Simulation summary

Formula & Symmetry & System & Theory & Remark & Result \\
\hline
CrIr₃ & Pm3̄m & Ge incorporated on the Cr sublattice, 1 of 8 replaced & PET-OMat-S (machine-learned potential) & - & energy of substitution 0.83 eV \\
Sn₂Ge₅Si₉ & P1 & neutral Si vacancy (site 2 of 9), 32-atom supercell, elemental reference states & SCAN+rVV10 & doubtful: it includes the strain energy of another functional's geometry & formation energy E_f 2.06 eV \\
TaCo₆Ge₆ & P6/mmm & - & HSE06 hybrid DFT & - & calculated band gap 0.00 eV \\
LaCoPO(100) & P4/nmm & film 9.7 angstroms in thickness & GGA-PBEsol & - & vacuum work function 3.67 eV \\